{"compound": "HgTi3N2", "space_group": "P63/mmc", "method": "r²SCAN", "formation enthalpy [eV per atom]": -1.40}
{"compound": "Zr2Co6B", "space_group": "Fm-3m", "method": "r²SCAN", "formation enthalpy [eV per atom]": -0.25}
{"compound": "ilmenite TiSnO3", "method": "r2SCAN+rVV10", "formation enthalpy [eV per atom]": -2.59}
{"compound": "CuCd2GaTe4", "space_group": "I-4", "method": "HSEsol", "formation enthalpy [eV per atom]": -0.46}